Calculations on an S atom (in Cl2S, which has no bond to the surface; bonded to 2 Cl) of reacted SOCl2 (split into Cl2S (with no bond to the surface) and O (on Si)) on OH/H-terminated Si(100)-(2×1) (one of each per dimer, all OH on the same side of the dimer row) (surface coverage 0.85 nm⁻²) with r2SCAN+rVV10 (remark: the surface is metastable, as it has a lower form; other products may be lower) yield a minimum bond distance r_min(S–Cl) of 2.03 Å, a longest S–Cl bond of 2.04 Å and a height h above the top non-H atom of the adsorbate-free slab of 1.5 Å.